DFT results

Task: estimate the r2SCAN result for tetragonal ordered Li2SrGe0.8Si0.2O4 (No. 82) (metal: Li).
Answer: reduction potential vs. Li 1.07 V, Q_red (first step, Li uptake) 374 mAh/g, oxidative decomposition voltage relative to lithium metal 3.40 V and theoretical Li capacity of the first oxidation plateau 47 mAh/g

Q: What does r2SCAN+rVV10 give for trigonal GaNi12Te20Cl3 (No. 164) (metal: Li)?
A: The reduction potential vs. Li is 2.69 V and the Q_red (first step, Li uptake) is 14 mAh/g.